Simulation summary

hexagonal gallium(III) nitride, Sc–Mn complex (Sc_Ga–Mn_Ga), charge -1, spin 5/2, about Cs symmetry, nucleus: N with 3 Ga at 1.90 to 1.91 Å and 1 Mn at 2.07 Å, 2.07 Å from the atom with the most spin by r2SCAN on HSE06 geometries (remark: in a test radical the isotropic part was over 25% off the all-electron value) -> isotropic ¹⁴N hfcc 2.33 MHz, axial part b of the ¹⁴N hyperfine interaction (A∥ = a_iso + 2b) 0.35 MHz
2H-aluminum nitride, substitutional Pt on the Al site, charge -1, spin 1, about Cs symmetry, nucleus: N with 3 Al at 1.84 to 1.85 Å and 1 Pt at 2.17 Å, 2.17 Å from the atom with the most spin by r2SCAN on HSE06 geometries (remark: in a test radical the isotropic part was over 25% off the all-electron value) -> isotropic ¹⁴N hfcc 13.7 MHz, axial part b of the ¹⁴N hyperfine interaction (A∥ = a_iso + 2b) 4.32 MHz
BN (boron nitride) [F-43m], vacancy–C complex (V_B–C_B), charge -1, spin 1/2, about Cs symmetry, nucleus: N with 3 B at 1.47 to 1.48 Å, 2.75 Å from the atom with the most spin, mean of 2 alike by r2SCAN on HSE06 geometries (remark: in a test radical the isotropic part was over 25% off the all-electron value) -> isotropic ¹⁴N hfcc 13.3 MHz, axial part b of the ¹⁴N hyperfine interaction (A∥ = a_iso + 2b) 5.71 MHz
beta-Si3N4 [P63/m], Os on Si's site, charge +1, spin 1/2, about Cs symmetry, nucleus: N with 2 Si at 1.75 Å and 1 Os at 1.96 Å, 1.96 Å from the atom with the most spin by PBEsol on HSE06 geometries -> isotropic ¹⁴N hfcc -3.53 MHz, axial part b of the ¹⁴N hyperfine interaction (A∥ = a_iso + 2b) 1.34 MHz, ¹⁴N nuclear quadrupole coupling constant -2.62 MHz, spin density integrated over the atom's Voronoi cell 0.032 electrons